First-principles data

HSE06 gives CaMgZnAl (space group F4̄3m, #216) (under an applied pressure of 4.5 GPa) (remark: without LO-TO splitting) a highest zone-center phonon of 285 cm⁻¹.